Task: estimate the HSE06 result for hydrogen in an interstitial position adjacent to carbon replacing oxygen in monoclinic gallia (remark: C_O–H_i(+5) may not be converged; the host may rearrange around C_O–H_i(+5)).
Answer: (+3/+5) level relative to the valence band maximum 1.54 eV and (+3/+5) level's depth below the conduction band minimum 2.65 eV